Crystal & Case & Method & Remark & Transition-state energy referenced to the vapor-phase reactant [eV] \\
\hline
C$_{2}$H$_{6}$* → 2 CH$_{3}$* on Mo(110) & - & RPBE//rev-vdW-DF2 & only an estimate, as no saddle converged & 1.96 \\
CH$_{3}$CH$_{2}$OH(ads) → CH$_{3}$CH$_{2}$O(ads) + H(ads) on Ru(0001) at a PhEt precoverage of 1.3 nm⁻² & 1.59 nm² cell, PhEt: ethylbenzene & RPBE//rev-vdW-DF2 & any barrier to entering the layer is left out & 1.04 \\